formula; space group; case; functional; net magnetization [μB per atom]
CoCu; C2/m, No. 12; (100) facet, slab thickness = 12.3 Å; PBE; 0.83